{"formula": "AlN", "case": "tantalum replacing aluminum (Ta_Al), neutral, 2 unpaired electrons", "xc": "r²SCAN", "displacement of Ta from the lattice site [Å]": 0.30}
{"formula": "beta-Ga₂O₃", "sg": "C2/m", "case": "tantalum replacing gallium (Ta_Ga), octahedral Ga site, charge +2", "xc": "r²SCAN", "displacement of Ta from the lattice site [Å]": 0.05}